Simulation summary

According to DFT-HSE06, adsorbed Cl atom (Cl_ad) on free-standing monolayer 1T-ZrS2 has a highest stable charge state of 1 e and a q_min (stable charge states) of -1 e.